Ra2N (radium nitride) in R-3m, rhombohedral, spin-orbit: if heavy by Ziman's formula (on r2SCAN's electron-phonon coupling, with PBEsol's spin-orbit correction) -> phonon-limited TCR at 300 K (r2SCAN, including any SOC correction) 0.365 % per K